PBEsol on r2SCAN+rVV10 geometries gives Hf-alloyed CaTiO$_{3}$ perovskite with 4 Hf on the Ti sublattice per 8 formula units (SG P1, 1 SQS cell, unstressed, pc axes a ≤ b ≤ c) (remark: not checked against measurements) a mean Born dynamical charge of hafnium in the a direction of 5.91 e, a bb component of the Born effective charge tensor averaged over Hf sites of 5.98 e, an average Born effective charge of Hf along the c axis of 5.94 e, a mean Born dynamical charge of oxygen in the a direction of -2.77 e, a bb component of the Born effective charge tensor averaged over O sites of -2.80 e and an average Born effective charge of O along the c axis of -2.80 e.